DFT results

We ran r2SCAN+U+rVV10 on monoclinic Zn2VO(AsO4)2 (space group No. 9) and found that its magnetization M is 0.00 μ_B/atom.

When tetragonal Ru2Cu4Si (space group No. 139) is calculated with r²SCAN, the volume per atom is 12.1 Å^3/atom.

When GaTe3Cl4 (space group P1) is calculated with HSE06, the calculated Eg^dir is 1.71 eV and the calculated band gap with SOC is 1.69 eV.

When orthorhombic ReIrAl4 (space group No. 65) is calculated with r²SCAN, the modulus of elasticity in shear is 144.9 GPa and the Young's modulus is 349 GPa.

When the (01-12) surface plane of trigonal cesium antimony bromide (space group No. 164) is calculated with r2SCAN+rVV10, the surface formation energy is 0.19 J/m2.

When hexagonal FeNiSi (space group No. 194) is calculated with r²SCAN, the ρ_calc is 7.07 g cm⁻³, the E_coh is 5.01 eV atom⁻¹ and the Fermi-level density of states is 0.491 per eV per atom.

When the (201) surface plane of monoclinic VPo2 (space group No. 12) is calculated with r2SCAN+rVV10 (remark: perhaps lowered by a distortion), the surface formation energy is 0.57 J/m2.

We ran r²SCAN on cubic Sc3AlO (space group No. 221) and found that its compression modulus is 109 GPa.

We ran r²SCAN on Y4Rh7Ge6 (space group Cmmm) and found that its magnetization M is 0.00 μ_B/atom.

We ran r²SCAN on hexagonal WCo6Si (space group No. 187) (remark: the magnetic order is undecided) and found that its maximum magnetic moment on an individual atom is 1.30 Bohr magnetons, its magnetisation μ0M is 0.75 T, its abs((N_↑ − N_↓)/(N_↑ + N_↓)) at EF is 7 % and its energy change from FM to the most stable non-FM ordering is 3 meV per magnetic atom.

When tetragonal HgMn4Te4 (space group No. 129) is calculated with r2SCAN+rVV10, the ρ_calc is 5.93 g cm⁻³, the formation energy with respect to competing phases is 18 meV/atom and the E_coh is 3.22 eV atom⁻¹.

When monoclinic bismuth uranate (space group No. 14) is calculated with r²SCAN, the compression modulus is 67 GPa.